At the HSE06 on r2SCAN geometries level, an O atom (bonded to 2 In and 1 Ga; 2.85 Å from the defect) at an O vacancy with one H 2.3 Å away (charge -1; as H on metal; the missing O was bonded to 1 In and 3 Ga; the metals nearest to the vacant site are Ga at 1.6 Å, Ga at 1.7 Å, Ga at 2.3 Å, In at 2.7 Å and Ga at 3.3 Å) in amorphous In-Ga-O with In:Ga = 1:2 (remark: such values missed their lab check; a learned potential made the glass; metals trap two of the electrons, and in HSE06 such forms are almost never as stable as charge +1) shows a C_Q(¹⁷O) of 5.19 MHz.
At the r2SCAN meta-GGA level, an O atom (bonded to 2 In and 1 Ga; 3.64 Å from the defect) at interstitial H (charge +1; as a hydroxyl; nearest metals Zn at 2.3 Å, In at 2.4 Å, In at 2.6 Å, In at 2.7 Å and In at 3.5 Å) in amorphous indium gallium zinc oxide with an atomic ratio of In:Ga:Zn = 3:2:1 (remark: such values missed their lab check; a learned potential made the glass) shows a C_Q(¹⁷O) of 5.79 MHz and a quadrupole asymmetry parameter η of 0.37.